Calculated properties

Formula, Symmetry, Functional, Remark, Result
Ge1 Mg1 N4 Y2, No. 121, evGW@r2SCAN, -, calculated smallest direct gap 3.262 eV
Cu3 P1 Te4, No. 215, PET-MAD-S 1.6 (machine-learned potential), -, lowest optical phonon at the zone centre (negative if imaginary) 62.72 cm⁻¹
As1 Br2 Cd4 Sb1, No. 82, DFT (PBEsol), -, lowest optical phonon at the zone centre (negative if imaginary) 26.74 cm⁻¹
Bi1 Ga1 In3 P3, No. 25, DFT (PBEsol), without LO-TO splitting, highest zone-center phonon frequency 327 cm-1